Computed values

* reduced-density amorphous InGaZnO₄ (ρ = 5.24 g cm⁻³), In atom (with a share of the trapped electrons; neighbours O at 2.05, 2.16 and 2.30 Å; nearest metal In at 2.76 Å; 2.13 Å from the defect) at an O vacancy (charge 0; the missing O was bonded to 2 In and 2 Zn; nearest metals In at 2.1 Å, In at 2.1 Å, Zn at 2.5 Å, Zn at 2.6 Å and Ga at 3.7 Å): HSE06 ΔSCF on r²SCAN geometries (remark: not checked against measurements; a learned potential made the glass; includes a lasting rearrangement of the glass) In 3d core-level shift (CLS) from the mean In binding energy in the pristine film 0.50 eV